Computed values

Compound & Space group & System & Theory & Remark & Result \\
\hline
CuAl & No. 12 & hydrogen displaced off-center from the copper lattice site, Cu site with multiplicity 2 and Wyckoff letter a, axes chosen so that β = 125° & LAK + defect scattering theory & not checked against measurements & isotropic average of the dilute-limit defect resistivity per at.% 5.76 μΩ cm per at.% \\
the gas-phase protolysis Rh(CH2CHCH2)3 + CH3OH → Rh(CH2CHCH2)2(CH3O) + CH3CHCH2 & - & - & PW6B95-D3(BJ)//ωB97X-D3(BJ) & the same calculation in ωB97M-V missed its lab check on transition metals' reaction enthalpies & reaction enthalpy ΔH$_r$ (298 K) 59.1 kJ/mol \\
GaN & - & H-N pair (H$_\text{i}$–N$_\text{i}$), minimum-energy configuration at every charge state & DFT-HSE06 & the pair may not be bound; not checked against measurements & (1+/2+) level relative to the valence band maximum 0.05 eV; dε(+2/+1)/dP, referenced to the VBM -12 meV/GPa; pressure coefficient of the energy separation from the (+2/+1) level up to the CBM 50 meV/GPa \\
F⁺ elimination from HfFCl$_2$⁺ in vacuum to yield HfCl$_2$ & - & - & ωB97M-V//ωB97X-D3(BJ) & not checked against measurements & dissociation energy (T = 0 K) 16.22 eV \\
PH(NCO)⁻ + H dissociation channel of electron attachment to an isolated PH$_2$(NCO) molecule & - & - & ωB97M-V//ωB97X-D3(BJ) & not checked against measurements & thermodynamic threshold (T = 0 K) 1.69 eV \\
association complex formed by GaF$_3$ and SiH$_2$Cl$_2$ in the gas phase before they exchange ligands to yield GaHF$_2$ and SiHCl$_2$F & - & multiplicity: singlet & ωB97X-D3(BJ) & - & Ga–F separation for the bond that undergoes scission in the reaction 1.77 angstrom; Ga-F MBO (bond broken on reaction) 0.87; Si–H separation for the bond that undergoes scission in the reaction 1.46 angstrom; Si-H MBO (bond broken on reaction) 0.95; Ga–H distance (bond formed in the reaction) 3.57 angstrom; MBO of the Ga–H bond that forms in the reaction 0.00 \\
(110) surface of molybdenum with a 2×1 superstructure of oxygen in threefold hollows at half-monolayer coverage & - & Si atom (in C3H9Si; bonded to 3 C, and to O of the surface) of reacted SiHMe3 (split into C3H9Si (on O) and H (on Mo)), 0.89 nm⁻² coverage & PBEsol ΔSCF on r²SCAN+rVV10 geometries & its lab check passed, but had no case like this; other products may be lower & silicon 2p3/2 electron binding energy below the Fermi level after calibration against a single experimental peak 100.86 eV \\
bare Co(0001) & - & reaction [C4H9S]* + MoO2Cl2 → Cl* + [C4H9S]MoO2Cl at a full inhibitor layer of butanethiol (bound by BuSH → C4H9S* + ½ H2; 6.1 per nm²), 1.47 nm² cell, gas at 10 Pa & transition-state theory on r²SCAN+rVV10 & not checked against measurements; the separated products may be too high; with estimated vibrations & −k$_B$ d ln k$_{des}$/d(1/T) of the gaseous product at 400 °C 0.76 eV; log10 A (s⁻¹) for desorption of the gaseous product at 400 °C 18.8; log10 of the desorption rate constant of the gaseous product in s⁻¹ at 400 °C 13.1 \\
hydroxylated ($\bar{1}$11) face of monoclinic-phase ZrO$_2$ bearing 4.5 bridging OH groups per square nanometer & - & N atom (in C6H4N3; bonded to N and C, and to Zr of the surface) of reacted benzotriazole (split into C6H4N3 (on Zr) and H (on O)), 0.75 nm⁻² coverage & HSE06 ΔSCF on r²SCAN+rVV10 geometries & not checked against measurements; other products may be lower & core-level N 1s binding-energy shift (relative to N bonded to N and C in gaseous benzotriazole) -1.08 eV \\
Si-Si scission by HF$_2$⁻(aq) (Si model cluster: SiH$_2$(OH)-Si(SiH$_3$)$_3$) & - & with 3 extra explicit water molecules and 1 M etchant, via an associative route & ωB97M-V/C-PCM//B3LYP-D4 & this method missed its lab check & ΔG of the reactant complex vs. separated reactants (25 °C) 23.3 kJ/mol; ΔG$_{TS1}$ vs. isolated reactants (Si–F bond making plus 2 H transfers, T = 25 °C) 50.6 kJ/mol; G(first intermediate, adduct) − G(separated reactants) at 25 °C 25.6 kJ/mol; G(TS2) − G(separated reactants) for the Si–Si bond-breaking step at 25 °C 29.5 kJ/mol; G(INT2) − G(separated reactants) at 25 °C (bond broken, new group on the center) 11.8 kJ/mol; Gibbs free energy of TS3 (H transfer) relative to the separated reactants at 25 °C 28.0 kJ/mol \\
the gas-phase dissociative ionization e⁻ + AuMe(N2) → Au(N2) + CH3⁺ + 2 e⁻ & - & - & PBE0-D3(BJ)//ωB97X-D3(BJ) & not checked against measurements; a ligand is only loosely held, with no true bond & thermodynamic threshold (T = 0 K) 13.19 eV \\
Pca2₁ Hf$_{0.5}$Zr$_{0.5}$O$_2$ with Lu on 3.12% and Ta on 3.12% of the cation sites & - & zero external stress, one Hf$_{15}$Zr$_{15}$LuTaO$_{64}$ SQS supercell, one domain, index 1 for the long axis and 3 for the polar axis, pointing along P relative to fluorite & r²SCAN+rVV10 & not checked against measurements & elastic stiffness C$_{11}$ 387 GPa; elastic stiffness C$_{22}$ 401 GPa; elastic stiffness C$_{33}$ 387 GPa; elastic stiffness C$_{23}$ 130 GPa; elastic stiffness C$_{13}$ 113 GPa; elastic stiffness C$_{12}$ 150 GPa \\
L21 Ni$_2$HfGa & - & after r2SCAN structural relaxation & r²SCAN + SOC & - & resistivity–mean free path product, constant-λ approximation 10.7 ×10⁻¹⁶ Ω m² \\
free pair of neutral vanadium and lutetium atoms & - & spin treatment: unrestricted, state: lowest found & scalar-relativistic CCSD(T) & unlike r2SCAN's & N$_α$ − N$_β$ at R = 1.3 Å 2; N$_α$ − N$_β$ at R = 1.4 Å 2; N$_α$ − N$_β$ at R = 1.5 Å 2; N$_α$ − N$_β$ at R = 1.6 Å 2; N$_α$ − N$_β$ at R = 2 Å 6 \\
Si(100)-(2×1), with one Cl on each dimer atom & - & one impact of a neutral 35 eV Ar atom, incident along the normal, aimed at a point 0.1 Å from the highest atom, which is Cl, on a line that passes 0.10 Å from Cl 1.9 Å above the top and 0.67 Å from Si at the top, slab at 0 K & PBEsol on r²SCAN geometries & not checked against measurements; one trajectory, not a mean & energy of the relaxed post-impact slab and all outgoing species at rest, relative to the initial slab plus the isolated projectile 7.26 eV \\
free pair of neutral argon and xenon atoms & - & head-on impact, CM-frame energies, lowest electronic state obtained & scalar-relativistic LDA & the same calculation in r2SCAN missed its lab check on noble gases' repulsion below 80 eV & r$_{min}$ at 1 eV 2.619 angstrom; r$_{min}$ at 3 eV 2.308 angstrom; r$_{min}$ at 10 eV 1.923 angstrom; r$_{min}$ at 30 eV 1.544 angstrom; r$_{min}$ at 100 eV 1.177 angstrom; r$_{min}$ at 300 eV 0.868 angstrom \\